{"formula": "β-tin Ge", "sg": "I4_1/amd, tetragonal", "case": "(100) slab", "xc": "DFT (r2SCAN)", "work function [eV]": 4.31, "expt.": "Ge (diamond, Fd-3m): work function 5 eV"}